- Ga<sub>4</sub>P<sub>3</sub>As (Amm2), at 3 GPa: GW (G0W0 from PBEsol) calculated smallest direct gap 1.999 eV
- CoFe (Fd-3m): WC (remark: doubtful) density of states within about 0.4 eV of the Fermi level 1.273 states/eV per atom
- Mo<sub>2</sub>SSe<sub>3</sub> (P-6m2): PBE+D3(BJ) lowest optical phonon at the zone centre (negative if imaginary) 20.62 cm⁻¹
- Mn<sub>3</sub>Al (Fm-3m): WC (remark: not the ground state) density of states within about 0.2 eV of the Fermi level 1.435 states/eV per atom, mean Fermi velocity 1.621 10⁵ m/s, spin polarisation near the Fermi level 26.68 %, largest spin moment on one atom 0.802 μB